Simulation summary

According to DD-PBE0, an O vacancy in amorphous InGaZnO4 (cooled at 3 K/ps) (168-atom sample no. 8) (remark: a learned potential made the glass; not checked against measurements; corrected for the glass's own relaxation) has a +2/0 transition level depth below the conduction band edge, from the global-minimum site of each charge state of 0.15 eV.